Computed values

MoTaTi [I4mm] by r2SCAN+rVV10 -> net moment 0.0 μB per atom
ZrBaTeO6(10-12) surface [P-31c] by r2SCAN meta-GGA -> surface energy 0.8 J/m²
Bi5Sr8I [I-4] by DD-RSH-CAM -> computed band gap by DD-RSH-CAM 1.29 eV
Ir5Mn3 [Cmmm] by r2SCAN meta-GGA -> density 16.97 g/cm³, energy above competing phases 36 meV/atom, cohesive energy 5.97 eV/atom, states at Fermi level 0.77 per eV per atom